* wolframite-type ScNbO₄ (P2/c): G0W0@r2SCAN, with spin-orbit coupling where it matters, at 300 K density-of-states mass of the holes by G0W0 7.96 mₑ
* AgCdInS3 (C2221), start: r²SCAN, carriers: holes: G0W0@r2SCAN, with spin-orbit coupling where it matters, at 300 K density-of-states mass of the holes by G0W0 1.20 mₑ
* Bi₂TiO₅ (Cmc2₁): G0W0@r2SCAN, with spin-orbit coupling where it matters, at 300 K density-of-states mass of the holes by G0W0 1.62 mₑ
* Zn₂Ge₃O₈ (P4₃32): G0W0@r2SCAN, with spin-orbit coupling where it matters, at 300 K density-of-states mass of the holes by G0W0 9.59 mₑ
* BeAl₂SiN₄ (I4̄2m): G0W0@r2SCAN, with spin-orbit coupling where it matters, at 300 K density-of-states mass of the holes by G0W0 6.83 mₑ
* Mg2Sn3O8 (P4332): G0W0@r2SCAN, with spin-orbit coupling where it matters, at 300 K density-of-states mass of the holes by G0W0 12.71 mₑ
* Cs2HfO3 (Cmcm): G0W0@r2SCAN, with spin-orbit coupling where it matters, at 300 K density-of-states mass of the holes by G0W0 4.78 mₑ
* Al₅As₃S₃ (Pmm2): G0W0@r2SCAN, with spin-orbit coupling where it matters, at 300 K density-of-states mass of the holes by G0W0 1.05 mₑ
* Ra₄Hf₃TiO₁₂ (P4/mmm): G0W0@r2SCAN, with spin-orbit coupling where it matters, at 300 K density-of-states mass of the holes by G0W0 2.06 mₑ
* wurtzite MgTe: G0W0@r2SCAN, with spin-orbit coupling where it matters, at 300 K density-of-states mass of the holes by G0W0 0.95 mₑ
* BaIn₂P₂ (P2₁/m): G0W0@r2SCAN, with spin-orbit coupling where it matters, at 300 K density-of-states mass of the holes by G0W0 0.93 mₑ
* CaZn2P2 (P-3m1): G0W0@r2SCAN, with spin-orbit coupling where it matters, at 300 K density-of-states mass of the holes by G0W0 0.52 mₑ
* Ag₂BeGeS₄ (I4̄): G0W0@r2SCAN, with spin-orbit coupling where it matters, at 300 K density-of-states mass of the holes by G0W0 1.80 mₑ
* Ag2Ga2SeS3 (C2): G0W0@r2SCAN, with spin-orbit coupling where it matters, at 300 K density-of-states mass of the holes by G0W0 0.95 mₑ
* Zr3SnO8 (P-43m): G0W0@r2SCAN, with spin-orbit coupling where it matters, at 300 K density-of-states mass of the holes by G0W0 17.62 mₑ
* Lu3AlO6 (R-3): G0W0@r2SCAN, with spin-orbit coupling where it matters, at 300 K density-of-states mass of the holes by G0W0 7.48 mₑ
* Ga₂GeSe (I4̄2d): G0W0@r2SCAN, with spin-orbit coupling where it matters, at 300 K density-of-states mass of the holes by G0W0 0.75 mₑ
* Cd3Te2Se (Cc): G0W0@r2SCAN, with spin-orbit coupling where it matters, at 300 K density-of-states mass of the holes by G0W0 0.62 mₑ
* CdSbSe₂Cl (C2/m): G0W0@r2SCAN, with spin-orbit coupling where it matters, at 300 K density-of-states mass of the holes by G0W0 1.99 mₑ
* BeTe (F-43m): G0W0@r2SCAN, with spin-orbit coupling where it matters, at 300 K density-of-states mass of the holes by G0W0 0.60 mₑ
* Pb2SeS (R-3m): G0W0@r2SCAN, with spin-orbit coupling where it matters, at 300 K density-of-states mass of the holes by G0W0 0.14 mₑ
* In₇AlAs₈ (F4̄3m): G0W0@r2SCAN, with spin-orbit coupling where it matters, at 300 K density-of-states mass of the holes by G0W0 0.76 mₑ